Computed values

formula, system, functional, remark, result
reaction Ir(EtCp)(CO)2* → Ir(CO)2* + (EtCp)* on Ir(111) precovered with 5.6 NH per nm², lateral cell area: 1.61 nm², harmonic transition-state theory on RPBE//rev-vdW-DF2, "the layer rearranges into a higher form than its reference, and a lower one may exist; an adsorbate's ring lies on the surface, and has nearly left its metal; the layer has a lower arrangement that the search missed; the barrier may be too high, as the path starts above the reactants' lowest state; the search may have missed a lower arrangement of the layer; no saddle, and the path may rise further; may be too fast, as any rise to the separated fragments isn't counted", log10 of the forward rate constant in s⁻¹ (200 °C) 6.9; log10 of the forward rate constant in s⁻¹ (300 °C) 8.0; log10 of the forward rate constant in s⁻¹ (400 °C) 8.8
reaction of adsorbed PtF₆ with adsorbed Si(CH₃)₃ to form adsorbed PtF₅ and SiF(CH₃)₃ on Pt(111), -, harmonic transition-state theory on r²SCAN+rVV10//rev-vdW-DF2, "the same calculation in rev-vdW-DF2 missed its lab check on barriers; the saddle is only one stage's, and another may be higher; a lower minimum lies just before the saddle; DFT didn't follow the whole path", "log10 of the forward rate constant in s⁻¹ (200 °C, per site at unit coverages) 4.9; log10 of the forward rate constant in s⁻¹ (300 °C, per site at unit coverages) 6.2; log10 of the forward rate constant in s⁻¹ (400 °C, per site at unit coverages) 7.2"
reaction Al(N(CH3)2)2(iPr-amd)* → Al(N(CH3)2)(iPr-amd)* + N(CH3)2* on Al-terminated NiAl(100), "iPr-amd: N,N'-diisopropylacetamidinate", harmonic transition-state theory on RPBE//rev-vdW-DF2, -, "log10 of the forward rate constant in s⁻¹ (200 °C) 13.0; log10 of the forward rate constant in s⁻¹ (300 °C) 13.1; log10 of the forward rate constant in s⁻¹ (400 °C) 13.1; log10 of the backward rate constant in s⁻¹ (300 °C, per site at unit coverages) 3.7; log10 of the reaction probability per collision from the gas (300 °C) -11.3"
reaction Mo((CH3)3CN)2Cl2* → Mo(CH3C(CH2)(CH3)N)((CH3)3CN)Cl2* + H* on Mo(110) precovered with 11.4 H per nm², lateral cell area: 1.75 nm², harmonic transition-state theory on RPBE//rev-vdW-DF2, "may be too fast, as any rise to the separated fragments isn't counted", "log10 of the forward rate constant in s⁻¹ (200 °C) 3.1; log10 of the forward rate constant in s⁻¹ (300 °C) 4.7; log10 of the forward rate constant in s⁻¹ (400 °C) 5.9; log10 of the reaction probability per collision from the gas (300 °C, if the layer doesn't block it) -8.9"
surface reaction cyclo[C(CH)CHCHCHCH](ads) → cyclo[C(C)CHCHCHCH](ads) + H(ads) on Rh(100), -, harmonic transition-state theory on RPBE//rev-vdW-DF2, -, "log10 of the forward rate constant in s⁻¹ (200 °C) 7.8; log10 of the forward rate constant in s⁻¹ (300 °C) 8.7; log10 of the forward rate constant in s⁻¹ (400 °C) 9.4; log10 of the backward rate constant in s⁻¹ (300 °C, per site at unit coverages) 7.4"
"CoCl₂* + H* → CoCl* + HCl* on CoSi₂(111) (Si termination, precovered with 10.8 H per nm²)", lateral cell area: 1.12 nm², harmonic transition-state theory on RPBE//rev-vdW-DF2, "the layer rearranges into a higher form than its reference, and a lower one may exist; the barrier may be too low, as DFT didn't follow the whole path", "log10 of the forward rate constant in s⁻¹ (200 °C, per site at unit coverages) 0.5; log10 of the forward rate constant in s⁻¹ (300 °C, per site at unit coverages) 2.8; log10 of the forward rate constant in s⁻¹ (400 °C, per site at unit coverages) 4.4; log10 of the backward rate constant in s⁻¹ (300 °C, per site at unit coverages) 7.7"
reaction Ru(C2H5)Cp(CO)2* → Ru(C2H4)Cp(CO)2* + H* on Ru(10-15) precovered with 1.8 (Cp) per nm², lateral cell area: 1.69 nm², harmonic transition-state theory on RPBE//rev-vdW-DF2, "the barrier may be far too high, as the path may not begin at the reactant's lowest pose; may be too fast, as any rise to the separated fragments isn't counted", "log10 of the forward rate constant in s⁻¹ (200 °C) -0.6; log10 of the forward rate constant in s⁻¹ (300 °C) 1.7; log10 of the forward rate constant in s⁻¹ (400 °C) 3.3; log10 of the reaction probability per collision from the gas (300 °C, if the layer doesn't block it) -12.8"
the reaction Ti(CH3)2Cp2* → Ti(CH3)2(Cp)* + (Cp)* on N/Ti-terminated TiN(100), -, harmonic transition-state theory on r²SCAN+rVV10//rev-vdW-DF2, the same calculation in rev-vdW-DF2 missed its lab check on barriers; DFT didn't follow the whole path, "log10 of the forward rate constant in s⁻¹ (200 °C) 1.2; log10 of the forward rate constant in s⁻¹ (300 °C) 3.2; log10 of the forward rate constant in s⁻¹ (400 °C) 4.6; log10 of the backward rate constant in s⁻¹ (300 °C, per site at unit coverages) -9.0; log10 of the reaction probability per collision from the gas (300 °C) -5.0"
reaction Ru(chd)(CO)3* → Ru(CO)3* + chd* on Al-terminated RuAl(100) precovered with 4.3 C2H5 per nm², "1.61 nm² cell, chd: 1,3-cyclohexadiene", harmonic transition-state theory on rev-vdW-DF2, "this method missed its lab check on clean surfaces' barriers; may be too fast, as any rise to the separated fragments isn't counted", log10 of the forward rate constant in s⁻¹ (200 °C) 3.8; log10 of the forward rate constant in s⁻¹ (300 °C) 5.3; log10 of the forward rate constant in s⁻¹ (400 °C) 6.4
cleavage of Al(C₂H₅)₃Br* into Al(C₂H₅)₃* + Br* on a D0₂₃ ZrAl₃(110) slab terminated by Al, -, harmonic transition-state theory on RPBE//rev-vdW-DF2, -, "log10 of the forward rate constant in s⁻¹ (200 °C) 8.9; log10 of the forward rate constant in s⁻¹ (300 °C) 9.7; log10 of the forward rate constant in s⁻¹ (400 °C) 10.2; log10 of the backward rate constant in s⁻¹ (300 °C, per site at unit coverages) 9.2"
the reaction SiH3N(CH3)2* → N(CH3)2* + SiH3* on Si-terminated IrSi(011) (axes b < a < c) precovered with 7.6 Cl per nm², 1.57 nm² cell, harmonic transition-state theory on rev-vdW-DF2, "this method missed its lab check on clean surfaces' barriers; it may split as it lands; the layer rearranges into a higher form than its reference, and a lower one may exist; may be too fast, as any rise to the separated fragments isn't counted", log10 of the forward rate constant in s⁻¹ (200 °C) -10.2; log10 of the forward rate constant in s⁻¹ (300 °C) -6.7; log10 of the forward rate constant in s⁻¹ (400 °C) -4.2
the reaction Al(EtCp)(CH3)2* → Al(EtCp)(CH3)* + CH3* on Al-terminated Ni2Al3(10-11), -, harmonic transition-state theory on rev-vdW-DF2, "this method missed its lab check on barriers; an adsorbate's ring lies on the surface, and has nearly left its metal; the saddle has no imaginary mode on a rigid slab; the saddle is mainly another motion than the bond's breaking; further bonds break past the saddle", "log10 of the forward rate constant in s⁻¹ (200 °C) 10.0; log10 of the forward rate constant in s⁻¹ (300 °C) 10.4; log10 of the forward rate constant in s⁻¹ (400 °C) 10.6; log10 of the backward rate constant in s⁻¹ (300 °C, per site at unit coverages) 8.8"
elementary step SiBr₃N(CH₃)₂* → N(CH₃)₂* + SiBr₃* over silicon-terminated ZrSi₂(021) indexed with c < a < b, -, harmonic transition-state theory on r²SCAN+rVV10//rev-vdW-DF2, "the same calculation in rev-vdW-DF2 missed its lab check on barriers; only an estimate, as no saddle converged", "log10 of the forward rate constant in s⁻¹ (200 °C) -2.3; log10 of the forward rate constant in s⁻¹ (300 °C) 0.3; log10 of the forward rate constant in s⁻¹ (400 °C) 2.2; log10 of the backward rate constant in s⁻¹ (300 °C, per site at unit coverages) -12.3; log10 of the reaction probability per collision from the gas (300 °C) -11.5"
SiH₃SiH₂–H bond-breaking step Si₂H₆* → SiH₃SiH₂* + H* on Si-terminated t-MoSi₂(112) with 1.8 C₆H₆ nm⁻² preadsorbed, lateral cell area: 1.65 nm², harmonic transition-state theory on RPBE//rev-vdW-DF2, "DFT didn't follow the whole path; the reactant is unbound in this method, so this means little", log10 of the forward rate constant in s⁻¹ (200 °C) 6.5; log10 of the forward rate constant in s⁻¹ (300 °C) 7.4; log10 of the forward rate constant in s⁻¹ (400 °C) 7.9
reaction Cu(C2H5)* + H* → Cu* + C2H6* on Al/Cu-terminated θ-CuAl2(101), -, harmonic transition-state theory on rev-vdW-DF2, this method missed its lab check on barriers, "log10 of the forward rate constant in s⁻¹ (200 °C, per site at unit coverages) 2.5; log10 of the forward rate constant in s⁻¹ (300 °C, per site at unit coverages) 4.5; log10 of the forward rate constant in s⁻¹ (400 °C, per site at unit coverages) 5.8; log10 of the backward rate constant in s⁻¹ (300 °C, per site at unit coverages) -0.2"
reaction NiCp(NO)* → Ni(Cp)* + NO* on Ni/Si-terminated NiSi(111) precovered with 2.6 N(CH3)2 per nm², lateral cell area: 1.16 nm², harmonic transition-state theory on optB88-vdW//rev-vdW-DF2, "the same calculation in rev-vdW-DF2 missed its lab check on clean surfaces' barriers; the layer rearranges into a higher form than its reference, and a lower one may exist; an adsorbed state may be short-lived; may be too fast, as any rise to the separated fragments isn't counted", log10 of the forward rate constant in s⁻¹ (200 °C) 5.6; log10 of the forward rate constant in s⁻¹ (300 °C) 6.9; log10 of the forward rate constant in s⁻¹ (400 °C) 7.8
AlH(CH₃)₂(ad) → Al(CH₃)₂(ad) + H(ad) on Al/Rh-terminated RhAl(110) precovered with CH₂CHCH₂ at 3.0 × 10¹⁴ cm⁻², lateral cell area: 1.01 nm², harmonic transition-state theory on rev-vdW-DF2, this method missed its lab check on clean surfaces' barriers, "log10 of the forward rate constant in s⁻¹ (200 °C) 11.7; log10 of the forward rate constant in s⁻¹ (300 °C) 11.9; log10 of the forward rate constant in s⁻¹ (400 °C) 12.1; log10 of the backward rate constant in s⁻¹ (300 °C, per site at unit coverages) 10.3; log10 of the reaction probability per collision from the gas (300 °C, if the layer doesn't block it) 0.0"
the reaction Ni(CH2CHCH2)(Cp)* → Ni(CH2CHCH2)* + (Cp)* on Ni-terminated δ-Ni2Si(100) (axes b < a < c) precovered with 13.4 Si per nm², 1.05 nm² cell, harmonic transition-state theory on RPBE//rev-vdW-DF2, "the surface itself rearranges; DFT didn't follow the whole path; may be too fast, as any rise to the separated fragments isn't counted", log10 of the forward rate constant in s⁻¹ (200 °C) 7.2; log10 of the forward rate constant in s⁻¹ (300 °C) 8.2; log10 of the forward rate constant in s⁻¹ (400 °C) 8.9
surface step SiH₄* + Cl* → SiH₃* + HCl* on Si-terminated C54-TiSi₂(111) with 10.3 Cl per nm² already adsorbed, lateral cell area: 1.36 nm², harmonic transition-state theory on RPBE//rev-vdW-DF2, "the surface itself rearranges; the layer rearranges into a lower form than its reference; the layer has a lower arrangement that the search missed; the layer rearranges into a higher form than its reference, and a lower one may exist; may include a further rebuilding of the surface; a lower path may have been missed; only an estimate, as no saddle converged", "log10 of the forward rate constant in s⁻¹ (200 °C, per site at unit coverages) -17.0; log10 of the forward rate constant in s⁻¹ (300 °C, per site at unit coverages) -12.2; log10 of the forward rate constant in s⁻¹ (400 °C, per site at unit coverages) -8.9"